Simulation summary

A surface Ru atom (bonded to 6 Al and 4 Ru, and to C and Al of the adsorbate; 0.2 Å above the adsorbate-free surface's top heavy atom) beside intact adsorbed AlMe2(OiPr) on pristine RuAl(110) (at a coverage of 1.00/nm²) was studied in PBEsol ΔSCF on r²SCAN+rVV10 geometries (remark: its lab check passed, but had no case like this; at best metastable, as a reacted form is lower), where its XPS chemical shift of Ru 3d5/2 from the substrate component equals 0.17 eV.